{"compound": "Co3PtGeS2", "space_group": "R-3m, no. 166", "method": "MACE-MPA-0 (machine-learned potential)", "volume per atom [A^3/atom]": 14}